First-principles data

Compound; Space group; Functional; Result
Se5 Zr3; C2/m, no. 12; r2SCAN+rVV10; "density 5.77 g/cm3; energy above the lowest-energy combination of other phases -7 meV per atom; E_coh 5.53 eV/atom; electronic DOS g(E_F) 0.37 per eV per atom"
LaPtPO; C2/m; r2SCAN+rVV10; "density 9.07 g/cm3; energy above the lowest-energy combination of other phases 48 meV per atom; E_coh 6.33 eV/atom; electronic DOS g(E_F) 0.30 per eV per atom"
B2 O5 V2; P1̄, no. 2; r2SCAN+U; "density 3.72 g/cm3; energy above the lowest-energy combination of other phases 25 meV per atom"
Ge1 Se3 Tl1; Cc, no. 9; r²SCAN; "density 5.53 g/cm3; energy above the lowest-energy combination of other phases 29 meV per atom; E_coh 3.06 eV/atom"
Au2 Cu1 Y1; Pmmn, no. 59; r2SCAN+rVV10; "density 12.33 g/cm3; energy above the lowest-energy combination of other phases 124 meV per atom; E_coh 4.58 eV/atom; electronic DOS g(E_F) 0.36 per eV per atom"
Ir1 O6 Pt2; P2₁/c, no. 14; r²SCAN; "density 11.68 g/cm3; energy above the lowest-energy combination of other phases 16 meV per atom; E_coh 4.67 eV/atom; electronic DOS g(E_F) 0.09 per eV per atom"
Al12 Na9 Ni7 O36; Amm2, no. 38; r²SCAN; "density 3.80 g/cm3; energy above the lowest-energy combination of other phases 60 meV per atom; E_coh 5.17 eV/atom"
Ag1 Cu1 Pt1 S2; P4̄m2, no. 115; r2SCAN+rVV10; "density 8.16 g/cm3; energy above the lowest-energy combination of other phases 36 meV per atom; E_coh 4.20 eV/atom; electronic DOS g(E_F) 0.34 per eV per atom"